BaO (barium oxide) (P63/mmc), positive charge carriers (holes) by r²SCAN + SOC → Seebeck coefficient at 600 K (doping 1e+18 per cm³) 760 μV/K, Seebeck coefficient at 600 K (doping 1e+19 per cm³) 562 μV/K, Seebeck coefficient at 600 K (doping 1e+20 per cm³) 365 μV/K, Seebeck coefficient at 600 K (doping 1e+21 per cm³) 180 μV/K
HgZnS2 (mercury zinc sulfide) (I-42d), positive charge carriers (holes) by HSE06 + SOC → Seebeck coefficient at 600 K (doping 1e+18 per cm³) 659 μV/K, Seebeck coefficient at 600 K (doping 1e+19 per cm³) 462 μV/K, Seebeck coefficient at 600 K (doping 1e+20 per cm³) 271 μV/K, Seebeck coefficient at 600 K (doping 1e+21 per cm³) 111 μV/K
NH4BeF3 (P21/c), positive charge carriers (holes) by r²SCAN + SOC (remark: The holes are so heavy that they may hop rather than move in bands, which the calculation assumes) → Seebeck coefficient at 600 K (doping 1e+18 per cm³) 860 μV/K, Seebeck coefficient at 600 K (doping 1e+19 per cm³) 662 μV/K, Seebeck coefficient at 600 K (doping 1e+20 per cm³) 464 μV/K, Seebeck coefficient at 600 K (doping 1e+21 per cm³) 265 μV/K
BaZrWO6 (barium zirconium tungsten oxide) (P-31c), positive charge carriers (holes) by HSE06 + SOC → Seebeck coefficient at 600 K (doping 1e+18 per cm³) 653 μV/K, Seebeck coefficient at 600 K (doping 1e+19 per cm³) 456 μV/K, Seebeck coefficient at 600 K (doping 1e+20 per cm³) 268 μV/K, Seebeck coefficient at 600 K (doping 1e+21 per cm³) 125 μV/K
half-Heusler ScPdSb (F-43m), CB electrons by HSE06 + SOC → Seebeck coefficient at 600 K (doping 1e+18 per cm³) -30 μV/K, Seebeck coefficient at 600 K (doping 1e+19 per cm³) -415 μV/K, Seebeck coefficient at 600 K (doping 1e+20 per cm³) -285 μV/K, Seebeck coefficient at 600 K (doping 1e+21 per cm³) -107 μV/K
TaNiB2 (tantalum nickel boride) (Pnma), positive charge carriers (holes) by HSE06 + SOC → Seebeck coefficient at 600 K (doping 1e+18 per cm³) 8 μV/K, Seebeck coefficient at 600 K (doping 1e+19 per cm³) 8 μV/K, Seebeck coefficient at 600 K (doping 1e+20 per cm³) 8 μV/K, Seebeck coefficient at 600 K (doping 1e+21 per cm³) 11 μV/K
K5CuSb2 (potassium copper antimonide) (R-3m), positive charge carriers (holes) by r²SCAN + SOC (remark: The undoped crystal's own electrons and holes change the coefficient by 10 μV/K or more up to 10¹⁸ per cm³ at 900 K, and the second set's often at heavier doping and lower temperature too. Those values hang on the gap, and on giving electrons and holes the same relaxation time. r2SCAN usually makes a gap too narrow. HSE06 gives these bands a gap of 1.34 eV) → Seebeck coefficient at 600 K (doping 1e+18 per cm³) 687 μV/K, Seebeck coefficient at 600 K (doping 1e+19 per cm³) 490 μV/K, Seebeck coefficient at 600 K (doping 1e+20 per cm³) 300 μV/K, Seebeck coefficient at 600 K (doping 1e+21 per cm³) 144 μV/K
monoclinic InSe (C2/m), holes by HSE06 + SOC → Seebeck coefficient at 600 K (doping 1e+18 per cm³) 540 μV/K, Seebeck coefficient at 600 K (doping 1e+19 per cm³) 344 μV/K, Seebeck coefficient at 600 K (doping 1e+20 per cm³) 170 μV/K, Seebeck coefficient at 600 K (doping 1e+21 per cm³) 68 μV/K
HfGeTe4 (Cmc21), CB electrons by HSE06 + SOC → Seebeck coefficient at 600 K (doping 1e+18 per cm³) -567 μV/K, Seebeck coefficient at 600 K (doping 1e+19 per cm³) -380 μV/K, Seebeck coefficient at 600 K (doping 1e+20 per cm³) -199 μV/K, Seebeck coefficient at 600 K (doping 1e+21 per cm³) -63 μV/K
Sc2Te3 (scandium telluride) (P-31c), CB electrons by HSE06 + SOC → Seebeck coefficient at 600 K (doping 1e+18 per cm³) -245 μV/K, Seebeck coefficient at 600 K (doping 1e+19 per cm³) -499 μV/K, Seebeck coefficient at 600 K (doping 1e+20 per cm³) -309 μV/K, Seebeck coefficient at 600 K (doping 1e+21 per cm³) -111 μV/K
LuBiO4 (lutetium bismuth oxide) (P2/c), positive charge carriers (holes) by r²SCAN + SOC (remark: The undoped crystal's own electrons and holes change the coefficient by 10 μV/K or more up to 10¹⁹ per cm³ at 900 K, and the second set's often at heavier doping and lower temperature too. Those values, of which some even have their sign reversed, hang on the gap, and on giving electrons and holes the same relaxation time. r2SCAN usually makes a gap too narrow. HSE06 gives these bands a gap of 2.06 eV) → Seebeck coefficient at 600 K (doping 1e+18 per cm³) 796 μV/K, Seebeck coefficient at 600 K (doping 1e+19 per cm³) 602 μV/K, Seebeck coefficient at 600 K (doping 1e+20 per cm³) 405 μV/K, Seebeck coefficient at 600 K (doping 1e+21 per cm³) 215 μV/K
Sr2CuInO3S (P4/nmm), electrons by HSE06 + SOC → Seebeck coefficient at 600 K (doping 1e+18 per cm³) -417 μV/K, Seebeck coefficient at 600 K (doping 1e+19 per cm³) -225 μV/K, Seebeck coefficient at 600 K (doping 1e+20 per cm³) -74 μV/K
PrBi2O4Cl (P4/mmm), holes by r²SCAN + SOC → Seebeck coefficient at 600 K (doping 1e+18 per cm³) 715 μV/K, Seebeck coefficient at 600 K (doping 1e+19 per cm³) 517 μV/K, Seebeck coefficient at 600 K (doping 1e+20 per cm³) 322 μV/K, Seebeck coefficient at 600 K (doping 1e+21 per cm³) 155 μV/K
NbVO5 (niobium vanadium oxide) (Pnma), CB electrons by HSE06 + SOC → Seebeck coefficient at 600 K (doping 1e+18 per cm³) -600 μV/K, Seebeck coefficient at 600 K (doping 1e+19 per cm³) -403 μV/K, Seebeck coefficient at 600 K (doping 1e+20 per cm³) -215 μV/K, Seebeck coefficient at 600 K (doping 1e+21 per cm³) -86 μV/K
ZrVO4F (C2/m), electrons by r²SCAN + SOC → Seebeck coefficient at 600 K (doping 1e+18 per cm³) -660 μV/K, Seebeck coefficient at 600 K (doping 1e+19 per cm³) -461 μV/K, Seebeck coefficient at 600 K (doping 1e+20 per cm³) -267 μV/K, Seebeck coefficient at 600 K (doping 1e+21 per cm³) -95 μV/K
hexagonal La2O2S (P-3m1), holes by HSE06 + SOC → Seebeck coefficient at 600 K (doping 1e+18 per cm³) 692 μV/K, Seebeck coefficient at 600 K (doping 1e+19 per cm³) 494 μV/K, Seebeck coefficient at 600 K (doping 1e+20 per cm³) 301 μV/K, Seebeck coefficient at 600 K (doping 1e+21 per cm³) 132 μV/K